Simulation summary

| crystal | space group | method | Debye temperature derived from elastic moduli [K] |
|---|---|---|---|
| orthorhombic ordered TaW<sub>0.5</sub>Mo<sub>0.5</sub>P<sub>2</sub> | Pmm2 | DFT-PBEsol | 487.9 |
| triclinic LiOsCl<sub>6</sub> | P-1 | PET-OMat-S (machine-learned potential) | 162.7 |
| tetragonal AgNiGaAl | P4mm | DFT-PBEsol | 279.8 |
| orthorhombic TaNi<sub>2</sub>B<sub>4</sub> | Immm | DFT-PBEsol | 631.2 |
| Ga3BNSb3 | Cm | DFT-PBEsol | 236.4 |
| TaNbMn2 | P4/mmm | DFT-PBEsol | 423.9 |
| tetragonal TiIn | P4/mmm | DFT-r2SCAN | 372.2 |
| hexagonal LaPdSi | P-6m2 | DFT-PBEsol | 220.7 |